First-principles data

Formula & Symmetry & System & Functional & Remark & Result \\
\hline
Si-doped anatase TiO$_{2}$ (2 Si replacing Ti per 8 f.u.) & - & one quasirandom arrangement, vanishing stress tensor, sp. gr. C2/m & r2SCAN+rVV10 & not checked against measurements & effective co-ordination number of silicon 6; maximum Si displacement from the ideal position 0.09 angstrom; maximum O displacement from the ideal position 0.23 angstrom \\
CdTe & No. 216 & stretched along [111], otherwise unconstrained & r2SCAN & - & interatomic distance of the most elongated Cd-Te neighbor pair at 0% strain in tension 2.838 angstrom; interatomic distance of the most elongated Cd-Te neighbor pair at 1% strain in tension 2.847 angstrom; interatomic distance of the most elongated Cd-Te neighbor pair at 2.5% strain in tension 2.863 angstrom; interatomic distance of the most elongated Cd-Te neighbor pair at 5% strain in tension 2.896 angstrom; interatomic distance of the most elongated Cd-Te neighbor pair at 7.5% strain in tension 2.934 angstrom; interatomic distance of the most elongated Cd-Te neighbor pair at 10% strain in tension 2.985 angstrom \\